Simulation summary

AlBiSe (P21/m) by rVV10 -> enthalpy of formation -0.41 eV/atom